Computed values

formula & space group & case & functional & remark & segregation energy at the site closest to the fault plane (negative = bound) [eV] \\
\hline
Zr & P63/mmc & In on Zr's site at the I2 stacking fault on (0001) & RPBE on r2SCAN geometries & not checked against measurements & -0.224 \\